Computed values

crystal  space group  theory  remark  energy relative to the C2/m structure [meV/atom]
wurtzite SiGe  -  PBEsol  -  18.19
NbO2  I41/a  revTPSS  doubtful: it includes the strain energy of another functional's geometry  -39.92
orthorhombic tungsten diphosphide  No. 36  MACE-MPA-0 (machine-learned potential)  -  -20.67
Si  Ia-3  PBEsol  doubtful: it includes the strain energy of another functional's geometry  51.13